When a suspended 2-cation-layer-thick TiO2 membrane cut parallel to the (001) plane of anatase (I41/amd) (clean slab) is calculated with one-shot HSE06 on r2SCAN+rVV10 orbitals and geometries (remark: not checked against measurements; these methods wrongly put other TiO2 phases below rutile), the relative energy with respect to the bulk rutile phase (P42/mnm) is 833.6 meV per cation and the energy of the bulk counterpart above bulk rutile (P42/mnm) is -90.5 meV per cation.